First-principles data

[PBEsol] Q³ α-cristobalite SiO2(101) surface (4.9 SiOH nm⁻²), band of the bend of OH bonded to In (mixed with the torsion of OH bonded to Si; the higher in wavenumber of 2 such; one mode per cell) at the reacting site after the step In-O-H* + HfCl4 → In-O-HfCl3* + HCl (earlier: InMe3 binds at O-H and loses Me as CH4, then H2O replaces the grafted group's Me with OH, releasing CH4 (twice)), 1.6 nm² surface cell (remark: such values missed their lab check in r2SCAN+rVV10; another conformer than in r2SCAN+rVV10; the product may have lower forms): harmonic vibrational frequency = 966 1/cm